Computed values

rev-vdW-DF2 predicts that ZnIn2Te4 (I-4) (anion: Te) has a ΔE_rxn for hydrolytic decomposition yielding H₂Te of 0.23 eV per H₂O.